{"compound": "nitrided SiO2 on 4H-SiC(11-20)", "system": "C atom (bonded to 4 Si at 1.86 to 1.89 Å; 2.2 Å from the defect's centre; 6.8 Å into the 4H-SiC from the interface) at interstitial H (charge -1; 6.8 Å into the 4H-SiC from the interface) in a stack", "method": "HSE06", "remark": "one small model of the interface", "intrinsic-atomic-orbital (IAO) charge of C (ground state) [e]": -1.08}